Computed values

MgSnGeO3 [Cm] by DFT-r2SCAN (remark: doubtful: the cell and its end members may not have kept one structure) => mixing enthalpy with respect to C2/m MgSn2O3 and C2/m MgGe2O3 15.29 meV per atom